| formula | symmetry | theory | ε∞ (HSE06) |
|---|---|---|---|
| In₂S₅ | C2/m | HSE06, on the structure from r2SCAN+rVV10 | 7.71 |